First-principles data

* CaIn$_{4}$ (C2/m, monoclinic): DFT-r2SCAN spectral extent of optical hyperbolicity 0.00 eV, ⟨ε$_{2}$^inter⟩ (800–2500 nm) 42
* CrFeIr$_{2}$ (Pmm2, orthorhombic): DFT-r2SCAN calculated E$_{gap}$ with SO coupling 0.00 eV
* Y$_{2}$MgRu$_{3}$ (P6$_{3}$/mmc, hexagonal): DFT-r2SCAN ⟨V$_{Bader}$⟩(Y) 15.7 Å3, ⟨V$_{Bader}$⟩(Mg) 5.9 Å3, ⟨V$_{Bader}$⟩(Ru) 24.9 Å3
* PtP$_{2}$O$_{6}$F$_{2}$ (P-3, trigonal): r²SCAN+rVV10 5d orbital population per Pt atom (occupied states) 7.6, band center ε_5d − E$_{VBM}$ of occupied Pt states -3.44 eV, 3p orbital population per P atom (occupied states) 1.0, band center ε_3p − E$_{VBM}$ of occupied P states -5.93 eV, 2p orbital population per O atom (occupied states) 5.0, band center ε_2p − E$_{VBM}$ of occupied O states -3.58 eV
* HgCoV2O7 (C2): r²SCAN+U effective electron mass at 15° to the [101] direction 1.1 m_e, conduction-band effective mass along b 1.2 m_e, effective electron mass at 7° to the [10−1] direction 2.7 m_e
* KOsO$_{4}$ (I4$_{1}$/a, tetragonal): DFT-r2SCAN conduction-band effective mass parallel to the ab plane 3.9 m_e
* Ca2AcBiO6 (R3): DFT-r2SCAN Bi–O nearest-neighbor distance 2.12 angstrom, Ca–O nearest-neighbor distance 2.29 angstrom, Ac–O nearest-neighbor distance 2.41 angstrom
* LaAgZnAs$_{2}$ (P3m1, trigonal): r²SCAN + spin-orbit coupling VB spin splitting 0.00 meV, valence-band spin-splitting strength α$_{v}$ 0.10 eV Å, spin splitting Δ$_{CB}$ 7 meV, spin-splitting parameter α of the conduction band 0.43 eV Å